TASK on r2SCAN geometries predicts that 3C-SiC (space group F-43m) doped with 1.5×10²¹ cm⁻³ S occupying 3.12% of the C sites (periodically repeated neutral dopants, lattice constants fixed at the undoped r2SCAN values, no SOC) (remark: the same calculation in HSE06 missed its lab check) has an optical mass for the same number of electrons added to the frozen bands of the undoped host of 0.385 m0 and an unscreened ħω_p (undoped host, rigid bands, same electron concentration) of 3.29 eV.
HSE06 on r2SCAN geometries predicts that heavily Be-doped InAlP₂ (P-4m2) with 6.25% substitution on the Al sublattice (6.8×10²⁰ cm⁻³) (non-SOC calculation, ordered alloy host at its undoped r2SCAN lattice constants, periodic neutral impurity array) (remark: this method missed its lab check) has a m_opt (pristine host, rigid-band model, equal hole density) of 0.637 m0 and an unscreened plasma energy of the undoped host in the rigid-band approximation at the same hole concentration of 1.21 eV.
LAK on r2SCAN geometries predicts that GaP (space group F-43m) doped with 7.7×10²⁰ cm⁻³ Mg occupying 3.12% of the Ga sublattice (periodically repeated neutral dopants, lattice constants fixed at the undoped r2SCAN values, no SOC) (remark: the same calculation in HSE06 missed its lab check) has a m_opt (pristine host, rigid-band model, equal hole density) of 0.486 m0 and an unscreened plasma energy of the undoped host in the rigid-band approximation at the same hole concentration of 1.48 eV.
TASK on r2SCAN geometries predicts that BP (F-43m) at 3.12% Ge occupancy of the B site (1.3×10²¹ Ge atoms per cm³) (periodically repeated neutral dopants, lattice constants fixed at the undoped r2SCAN values, no SOC) (remark: the same calculation in HSE06 missed its lab check) has an optical mass for the same number of electrons added to the frozen bands of the undoped host of 0.387 m0 and an unscreened ħω_p (undoped host, rigid bands, same electron concentration) of 2.19 eV.
TASK on r2SCAN geometries gives Ce-doped α-Ga₂O₃ (R-3c) with 6.25% of the Ga sites substituted (2.6×10²¹ cm⁻³) (periodically repeated neutral dopants, lattice constants fixed at the undoped r2SCAN values, no SOC) (remark: the same calculation in HSE06 missed its lab check; dopant states pin the Fermi level, so the carrier count is an estimate) an optical mass for the same number of electrons added to the frozen bands of the undoped host of 0.313 m0 and an unscreened ħω_p (undoped host, rigid bands, same electron concentration) of 0.676 eV.
TASK on r2SCAN geometries predicts that GaP (space group F-43m) doped with 7.7×10²⁰ cm⁻³ Si occupying 3.12% of the Ga sublattice (periodically repeated neutral dopants, lattice constants fixed at the undoped r2SCAN values, no SOC) (remark: the same calculation in HSE06 missed its lab check; the sampled k-points may miss some valleys) has an optical effective mass for the same electron doping modelled by a uniform neutralising background instead of dopants of 0.402 m0 and an unscreened ħω_p (undoped host, same electron count, jellium background) of 1.63 eV.
TASK on r2SCAN geometries gives AlAs (F-43m) with Si on 6.25% of the As sites (1.4×10²¹ cm⁻³) (periodic array of neutral dopants, at the undoped r2SCAN lattice, no spin-orbit coupling) (remark: the same calculation in HSE06 missed its lab check) a m_opt (pristine host, rigid-band model, equal hole density) of 0.575 m0 and an unscreened plasma energy of the undoped host in the rigid-band approximation at the same hole concentration of 1.81 eV.
TASK on r2SCAN geometries gives BP (space group F-43m) doped with 6.7×10²⁰ cm⁻³ Sn occupying 1.56% of the B sublattice (periodically repeated neutral dopants, lattice constants fixed at the undoped r2SCAN values, no SOC) (remark: the same calculation in HSE06 missed its lab check) an optical mass for the same number of electrons added to the frozen bands of the undoped host of 0.352 m0 and an unscreened ħω_p (undoped host, rigid bands, same electron concentration) of 1.62 eV.
r²SCAN gives AlP (space group F-43m) doped with 7.6×10²⁰ cm⁻³ Cd occupying 3.12% of the Al sublattice (periodically repeated neutral dopants, lattice constants fixed at the undoped r2SCAN values, no SOC) (remark: the same calculation in HSE06 missed its lab check) a m_opt (pristine host, rigid-band model, equal hole density) of 0.642 m0 and an unscreened plasma energy of the undoped host in the rigid-band approximation at the same hole concentration of 1.28 eV.
r2SCAN on r2SCAN+rVV10 geometries gives Se-site-doped 2H-WSe₂ (P63/mmc) with an atomic ratio P/(Se + P) of 2.08% (6.7×10²⁰ cm⁻³) (bulk layered compound, periodic impurities in the neutral charge state, lattice vectors from r2SCAN+rVV10 before doping, SOC off) (remark: the same calculation in HSE06 missed its lab check; the sampled k-points may miss some valleys) an optical mass of the pristine host at the same hole density with compensating jellium of 0.860 m0 and an unscreened ħω_p (undoped host, same hole concentration in jellium) of 1.04 eV.
r²SCAN gives BP (space group F-43m) doped with 6.7×10²⁰ cm⁻³ C occupying 1.56% of the P sublattice (periodically repeated neutral dopants, lattice constants fixed at the undoped r2SCAN values, no SOC) (remark: the same calculation in HSE06 missed its lab check) a m_opt (pristine host, rigid-band model, equal hole density) of 0.394 m0 and an unscreened plasma energy of the undoped host in the rigid-band approximation at the same hole concentration of 1.53 eV.
r²SCAN predicts that 3C-SiC (F-43m) with Se on 6.25% of the C sites (3.0×10²¹ cm⁻³) (periodic array of neutral dopants, at the undoped r2SCAN lattice, no spin-orbit coupling) (remark: the same calculation in HSE06 missed its lab check) has an optical mass for the same number of electrons added to the frozen bands of the undoped host of 0.464 m0 and an unscreened ħω_p (undoped host, rigid bands, same electron concentration) of 4.24 eV.
TASK on r2SCAN+rVV10 geometries gives Se-site-doped 2H-WSe₂ (P63/mmc) with an atomic ratio Cl/(Se + Cl) of 2.08% (6.7×10²⁰ cm⁻³) (bulk layered compound, periodic impurities in the neutral charge state, lattice vectors from r2SCAN+rVV10 before doping, SOC off) (remark: the same calculation in HSE06 missed its lab check; the sampled k-points may miss some valleys) an optical effective mass for the same electron doping modelled by a uniform neutralising background instead of dopants of 0.566 m0 and an unscreened ħω_p (undoped host, same electron count, jellium background) of 1.28 eV.
r²SCAN predicts that cubic BN (F-43m) with Mg at 6.25% of the B positions and a dopant density of 5.3 × 10²¹ /cm³ (periodically repeated neutral dopants, lattice constants fixed at the undoped r2SCAN values, no SOC) (remark: the same calculation in HSE06 missed its lab check) has a m_opt (pristine host, rigid-band model, equal hole density) of 0.758 m0 and an unscreened plasma energy of the undoped host in the rigid-band approximation at the same hole concentration of 3.11 eV.
LAK on r2SCAN geometries predicts that AlSb (F-43m) with C on 3.12% of the Sb sites (5.4×10²⁰ cm⁻³) (periodic array of neutral dopants, at the undoped r2SCAN+rVV10 lattice, no spin-orbit coupling) (remark: the same calculation in HSE06 missed its lab check) has a m_opt (pristine host, rigid-band model, equal hole density) of 0.421 m0 and an unscreened plasma energy of the undoped host in the rigid-band approximation at the same hole concentration of 1.32 eV.
TASK on r2SCAN geometries gives cubic BN (F-43m) with Ge at 3.12% of the B positions and a dopant density of 2.7 × 10²¹ /cm³ (periodically repeated neutral dopants, lattice constants fixed at the undoped r2SCAN values, no SOC) (remark: the same calculation in HSE06 missed its lab check) an optical mass for the same number of electrons added to the frozen bands of the undoped host of 0.420 m0 and an unscreened ħω_p (undoped host, rigid bands, same electron concentration) of 2.95 eV.